Computed values

- N on O's site in amorphous InGaZnO4, at an O site originally bonded to Ga at 1.83 Å, Zn at 1.93 Å, Zn at 1.96 Å: HISS (remark: a learned potential made the glass; not checked against measurements, and a related check on crystals missed; a single hole may be bound too weakly; one site in one model; includes a lasting rearrangement of the glass) (1+/0) CTL below the CBM 2.10 eV, (1+/0) CTL above the VBM 1.40 eV